Task: estimate the r2SCAN result for Sc₄Ni₂ZnGa(101̄0) surface [R3̄m] (5.3 Å thin film).
Answer: E_vac − EF 3.51 eV

Q: What does TM give for Br substituting for S (site 1 of 2) in a sheet of ZrTiSnS6 (1 in 24)?
A: The E_vac − EF is 5.70 eV.

Q: What does GAM give for CaS₂ [Immm]?
A: The volume per atom is 24.2 Å³ per atom.

Task: estimate the LDA result for alpha-PbCl2-type MnF₂(001) surface (10.3 Å thin film) (remark: not the ground state).
Answer: maximum local spin moment 4.454 μB